Crystal  Symmetry  Case  Method  Result
LiIrSn2O6  R3  on the lattice of LiIrPb2O6  DFT-LDA  N(E) within ~0.2 eV of EF 0.453 states/eV per atom
Fe2Pd3Ni3  Pmmm  -3% biaxial strain in the (001) plane  HSE06 hybrid DFT  N(E) within ~0.2 eV of EF 0.273 states/eV per atom; spin polarization near the Fermi level -30.19 %; maximum site-projected spin moment 3.574 μB
IrF4  #43  -  DFT (PBEsol)  N(E) within ~0.2 eV of EF 0.699 states/eV per atom; spin polarization near the Fermi level -89.59 %; maximum site-projected spin moment 0.657 μB
CuZnF5  #12  -  r2SCAN meta-GGA  N(E) within ~0.2 eV of EF 0.149 states/eV per atom; spin polarization near the Fermi level 37.82 %; maximum site-projected spin moment 0.923 μB